DFT results

AM05 gives the (110) facet of monoclinic Mg₃Y₄Ru₂ in #10 (6.8 Å film) a workfunction of 2.28 eV.
MVS predicts that the (001) surface of TaPt2 in Immm (12.7 Å film) has a workfunction of 5.02 eV.
HSE06 gives the (010) surface of Pd6NiAl2 in Fmmm (10.3 Å film) a workfunction of 4.70 eV.
PBEsol gives the (110) facet of L10 FeNi (3.5 Å film) a workfunction of 4.74 eV.
PBEsol gives the (101) facet of tetragonal Y₃Ru₂Zn in #123 (12.9 Å film) a workfunction of 3.46 eV.
BEEF-vdW gives the (100) facet of tetragonal ZrNi₂Cu in #139 (5.7 Å film) a workfunction of 4.10 eV.
HISS predicts that the (110) facet of L10 VRh (21.0 Å film) has a workfunction of 4.62 eV.
r2SCAN+D3(BJ) predicts that the (101) facet of tetragonal V₂RhPd₂ in #139 (8.0 Å film) (remark: doubtful) has a workfunction of 4.37 eV.
r2SCAN predicts that the (001) facet of monoclinic Sc₃Te₄ in #12 (6.3 Å film) has a workfunction of 4.86 eV.
HSE12s gives the (110) facet of tetragonal Mg₄MnPd₅ in #123 (6.4 Å film) (remark: not the ground state) a workfunction of 4.01 eV.
PBEsol predicts that the (010) facet of monoclinic ZrTe₂ in #12 (11.6 Å film) has a workfunction of 4.63 eV.
MS1 predicts that the (100) facet of tetragonal Zr₂AuGe₂ in #127 (3.4 Å film) has a workfunction of 4.58 eV.
HSE06 gives the (010) facet of orthorhombic Ti₂Pt₃ in #63 (9.5 Å film) a workfunction of 4.60 eV.
r2SCAN predicts that the (112̄0) facet of rhombohedral TaWMo₄Al₂ in #166 (4.4 Å film) has a workfunction of 4.47 eV.
r2SCAN+SOC gives the (110) surface of PbNbF6 in Fm-3m (9.4 Å film) (remark: doubtful: this method may have relaxed the cell to another structure than the given one) a workfunction of 4.01 eV.
HSE06 gives the (100) surface of ZrPd2Cu in I4/mmm (3.9 Å film) a workfunction of 4.10 eV.